Calculated properties

Task: estimate the r2SCAN0 result for trigonal BaCaAg<sub>2</sub>As<sub>2</sub> (No. 164).
Answer: computed electronic band gap 1.4 eV

Q: What does M06 give for monoclinic LiLa<sub>2</sub>RuO<sub>6</sub> (No. 12)?
A: The computed electronic band gap is 3.0 eV.